| formula | symmetry | method | remark | formation energy [eV per atom] |
|---|---|---|---|---|
| BaAs2O6 | C2/c | N12 | doubtful: it includes the strain energy of another functional's geometry | -1.8 |